DFT results

Task: estimate the WC result for the (100) surface of ordered Hf$_{0.5}$Zr$_{0.5}$O$_2$ [#4] (5.1 Å slab) (remark: doubtful: it includes the strain energy of another functional's geometry).
Answer: surface formation energy 1.59 J m-2

Task: estimate the DFT-r2SCAN result for the (311) surface of fcc nickel (9.4 Å slab).
Answer: work function Φ 4.53 eV
In experiments on Ni (Fm-3m), the work function is 5.22 eV.

Q: What does DFT (LDA) give for TiCrV2O8 [C2/m] (remark: doubtful)?
A: The volume is 11.0 A^3/atom.

Task: estimate the DFT-PBE result for the (010) surface of Au$_2$RbCsSe$_2$ [#38] (14.3 Å slab).
Answer: surface formation energy 0.13 J m-2

Q: What does DFT (LDA) give for the (100) surface of NbTaN [#129] (6.2 Å slab) (remark: doubtful: it includes the strain energy of another functional's geometry)?
A: The surface formation energy is 2.82 J m-2.

Q: What does PBE0@PBE give for the (10$\bar{1}$0) surface of layered hexagonal aluminum nitride [#194] (14.3 Å slab)?
A: The valence band maximum below the vacuum level is 5.78 eV.
In experiments on AlN (P63mc), the ionisation energy is 9.5 eV (air-exposed epitaxial film, unchanged after sputter and anneal, synchrotron ARUPS).

Q: What does DFT-PBEsol give for O at the N position in Ti$_2$CN [#166] (1-in-7 replacement)?
A: The substitution energy is -1.83 eV.

Task: estimate the DFT-PBE result for the neutral Sn vacancy (site 2 of 4) in ordered Sn$_{0.5}$Ge$_{0.5}$ [#156] (Sn-rich limit, 32-atom supercell).
Answer: formation enthalpy 2.00 eV